DFT (r2SCAN) predicts that ScRuAl (space group Pnma) has a CIELAB lightness L* of 80, an a* (CIELAB colour) of 0.00, a CIELAB yellow-blue coordinate b* of -4 and a chroma C* of 4.